formula	symmetry	system	functional	remark	result
MoPd12Au3	P4/mmm	-	r2SCAN	-	unit-cell edge length a 3.941 Å; c-axis lattice parameter 15.84 Å
K2RuBr6	Fm-3m	S substituting for Br, 1 in 24	PBEsol	doubtful	substitution energy E_sub 0.97 eV